When thermal ALD of NiSi on Ni/Si-terminated NiSi(111) from Ni(acac)2, then SiH3CH3 (doses: 10 Pa for 2 s then 100 Pa for 10 s, with 5 s purges, acac: acetylacetonate) is calculated with a mean-field microkinetic model on r2SCAN+rVV10//rev-vdW-DF2 (worse than guessing on published processes) (remark: this model missed its lab check; growth from the precursor alone may be false; the model has no sink for the precursor's carbon, so any that stays limits growth; saturation is unsure, as dense layers rebuild the surface; no growth of NiSi, with solid SiO2 favoured; that may be false, as this functional puts deposition too far uphill), the net Ni growth per cycle (100 °C) is 0.00 atoms/nm² and the net Si growth per cycle (100 °C) is 0.00 atoms/nm².
We ran harmonic transition-state theory on rev-vdW-DF2 on H loss from cyclo[CCHCHCHCHCH]* to the surface, giving cyclo[CCCHCHCHCH]* + H*, on Ru(0001) (remark: this method missed its lab check on barriers) and found that its log10 of the forward rate constant in s⁻¹ (200 °C) is 3.1, its log10 of the forward rate constant in s⁻¹ (300 °C) is 5.0, its log10 of the forward rate constant in s⁻¹ (400 °C) is 6.4 and its log10 of the backward rate constant in s⁻¹ (300 °C, per site at unit coverages) is 7.2.
When t-HfO2:Ba (P42/nmc) with 6.25% Ba on the cation sublattice and 3.12% charge-compensating V_O on the O sublattice (σ = 0, single SQS configuration, Hf30Ba2O62) is calculated with r2SCAN+rVV10 (remark: the tetragonal cell is distorted, and is tetragonal only on average), the effective coordination number of Ba is 7.5, the mean bond length of Ba is 2.611 Å, the effective coordination number of Hf is 6.6, the mean bond length of Hf is 2.134 Å, the effective coordination number of O is 3.3 and the mean bond length of O is 2.139 Å.
We ran B2GP-PLYP-D3(BJ)//ωB97X-D3(BJ) on the gas-phase ion-pair formation e⁻ + Si2Br6 → SiBr3⁺ + SiBr3⁻ + e⁻ (parent molecule: hexabromodisilane) (remark: not checked against measurements) and found that its thermochemical threshold energy at 0 K is 7.68 eV.
When an O atom (bonded to 2 Ga and 1 Zn at 1.79 to 2.08 Å) in amorphous InGaZnO_x (In/Ga/Zn molar ratio 1/3/2) (defect-free, melt-quenched sample 1) is calculated with HSE06 on r2SCAN geometries (remark: such values missed their lab check; a learned potential made the glass), the quadrupole coupling C_Q of ¹⁷O is 4.98 MHz.
We ran r2SCAN+rVV10 on the reaction O-H* + MoO2Br2 → O-MoOBr2(OH)* on methylated amorphous SiO2 as a model for SiOCH, with 2.8 Si–CH3 nm⁻² and 1.4 OH nm⁻² (supercell area of 1.45 nm²) (remark: one patch of a glass that a learned potential made; the slab may have a lower form) and found that its length of the new H-O bond in the product is 0.96 Å and its length of the new Mo-O bond in the product is 1.86 Å.
We ran r2SCAN meta-GGA on one added water molecule (whole or as two hydroxyls) in amorphous In-Ga oxide (In:Ga = 1:2) (charge 0, as two hydroxyls, with O bonded to In at 2.20 Å, In at 2.42 Å, In at 2.51 Å, and O bonded to Ga at 1.94 Å, Ga at 2.00 Å) (remark: a learned potential made the glass) and found that its highest harmonic wavenumber of the defect's atoms, with the host held is 3696 cm-1 and its mean Bader charge of that O is -1.27 e.
When the gas-phase dissociative electron attachment e⁻ + IMe → C4H5N2⁻ (SMILES C[N+]1=[C-][N]C=C1) + CH3 (parent molecule: 1,3-dimethylimidazol-2-ylidene) is calculated with B2GP-PLYP-D3(BJ)//ωB97X-D3(BJ) (remark: not checked against measurements), the thermochemical threshold energy at 0 K is 1.44 eV.
When the etch step (*O)(*Si)(*SiCl)SiCl + HCl(g) → (*Si)(*SiCl)SiCl2···*OH (HCl adding across the Si-O back bond; O inserted in one of its back bonds) on (100) silicon with a 2×1 dimer reconstruction and every dimer atom singly Cl-terminated (in-plane cell area of 1.18 nm²) is calculated with r2SCAN+rVV10 (remark: its k-points omit Γ, so the gap may be too wide), the highest occupied level of the slab (before the step, relative to vacuum) is -6.27 eV and the lowest unoccupied level of the slab (before the step, relative to vacuum) is -4.56 eV.
We ran r2SCAN+rVV10 on the reaction Hf-O + H2O → Hf-OH + H-O of one molecule with one Hf-O bond in glassy Hf2Si2O5N2 (lowest obtained in a survey of bonds of the same type) (remark: this method missed its lab check on reaction energies; a learned potential made the glass; the search is unsure in glasses with a metal; the attacked bond doesn't fully break) and found that its reaction energy (from the free gas and the empty glass, negative if favourable) is -2.45 eV.
We ran transition-state theory on optB88-vdW//r2SCAN+rVV10 on the reaction [C5H7O2]* + Mo(NtBu)2(NMe2)2 → NMe2* + [C5H7O2]Mo(NtBu)2(NMe2)* (Mo(NtBu)2(NMe2)2 = bis(tert-butylimido)bis(dimethylamido)molybdenum) at a full inhibitor layer of acetylacetone (enol) (bound by Hacac → C5H7O2* + ½ H2; 2.7 per nm²) on clean (110) surface of tungsten (surface cell area 1.48 nm², p = 10 Pa) (remark: not checked against measurements; a higher saddle may lie on the way; the product can fall back, so it assumes a further step that takes 1 s; with estimated vibrations) and found that its log10 of the net rate per site in s⁻¹, ignoring competing reactions (150 °C) is -39.9, its log10 of the net rate per site in s⁻¹, ignoring competing reactions (250 °C) is -35.4 and its log10 of the net rate per site in s⁻¹, ignoring competing reactions (350 °C) is -32.9.
We ran r2SCAN+rVV10 with PBEsol's Born charges and ε∞ on (Al + F)-doped rutile TiO2 (8-f.u. cell, 1 Ti replaced with Al, 1 O replaced with F) (MoO2-clamped (110) epitaxial film, most stable arrangement identified, space group P1, ideal rutile axis convention with a ≤ b, fixed-strain monodomain values at 0 K) (remark: this method missed its lab check; the cell is polar, so this may be a frozen ferroelectric's response; undoped rutile TiO2 comes out much too soft) and found that its mean static permittivity is 51.0, its static permittivity normal to the film is 47.2, its static permittivity along a is 41.9, its static permittivity along b is 44.3 and its static permittivity along c is 66.6.